Calculated properties

According to r²SCAN, monoclinic CoTeO4 in No. 14 has a volume per atom of 11.1 Å³/atom.